DFT results

Task: estimate the rev-vdW-DF2 result for MoCp adsorbed on Mo(110) precovered with 10.7 O per nm² (1.12 nm² cell) (remark: this method missed its lab check on clean surfaces; the layer has a lower arrangement that the search missed).
Answer: formation energy relative to Mo(s), CH4(g) and H2(g) 4.83 eV

Task: estimate the HISS result for a molecule of N2 occupying an interstice of the amorphous InGaZnO4 network (at a site beside a void where it rests at charge 0 as an N2 molecule, with N bonded to Zn at 2.20 Å, and N bonded to In at 2.60 Å, Fermi level at the conduction band minimum, against N2 gas) (remark: a learned potential made the glass; not checked against measurements; without dispersion; one site in one model).
Answer: energy required to form the defect in charge state 0 1.65 eV

Q: What does r2SCAN+rVV10//rev-vdW-DF2 give for Si(CH3)(N(C(CH3)(NCH3))(CH3)) adsorbed on the (0001) surface of ruthenium (remark: the same calculation in rev-vdW-DF2 missed its lab check)?
A: The formation energy (gas-phase reference states: CH4, NH3, SiH4, H2) is 1.43 eV.

Q: What does RPBE//rev-vdW-DF2 give for Rh(C2H4)2Cp adsorbed on Rh(111) precovered with 1.3 (Cp) per nm² (1.57 nm² cell) (remark: the same calculation in rev-vdW-DF2 missed its lab check on clean surfaces)?
A: The formation energy (against Rh(C2H4)2Cp(g)) is 0.63 eV and the E_ads − E_ads(clean surface), positive if weaker is 0.36 eV.